Formula & Symmetry & Case & Method & Remark & Surface energy σ [J/m²] \\
\hline
ZrPtSi & F-43m & (110) surface, 4.3 Å film & PET-OMat-S+D3(BJ) (machine-learned potential) & - & 2.26 \\
In2GaAs2Sb & P3m1 & (11-20) surface, t_film = 8.6 Å & WC & doubtful: it includes the strain energy of another functional's geometry & 0.43 \\